Calculated properties

crystal	system	functional	remark	result
amorphous InGaO_x (In/Ga = 1/1)	O atom (bonded to 2 In and 1 Ga; 3.02 Å from the defect) at an O vacancy holding one H (charge -1; as H on metal; the missing O was bonded to 3 In and 1 Ga; nearest metals Ga at 1.5 Å, In at 2.4 Å, In at 2.4 Å, In at 2.5 Å and Ga at 3.6 Å)	r2SCAN	such values missed their lab check; a learned potential made the glass; it may ionize in a larger cell; metals trap two of the electrons, and in HSE06 such forms are almost never as stable as charge +1	quadrupole coupling C_Q of ¹⁷O 1.82 MHz; field-gradient asymmetry η 0.37
P in place of Si at the coincidence-lattice heterointerface of C54 TiSi₂(001) and Ta-terminated WC-type TaN(0001)	one solute per 1.38 nm² of interface, 7:19 surface-cell match, rotation angle 4.2°, TaN under -1.2% and -1.8% in-plane strain, a shortest, c longest	r2SCAN	not checked against measurements; an idealized interface, with no sites tried inside the TaN; the host has moments that may be an artifact; the conductor would break within itself first	free-surface segregation energy from a substitutional site in bulk TiSi2 (negative if bound) (solute on the TaN fracture surface) -1.59 eV
Sr:HfO₂ in the antipolar Pbca phase, 6.25 cation% Sr, with compensating V_O on 3.12% of O sites	in-plane lattice fixed to the polar phase's (111) plane at 0% biaxial strain, most stable orientation of this phase, one Hf₃₀Sr₂O₆₂ special quasirandom structure	r2SCAN	not checked against measurements	energy relative to the polar Pca21 film -23.6 meV per formula unit
ZB GaN containing 25% beryllium and 25% zirconium (cation basis)	no applied stress, one SQS realization with cell contents Ga₂₄Be₁₂Zr₁₂N₄₈	LDA	not checked against measurements	lattice constant a 4.452 Å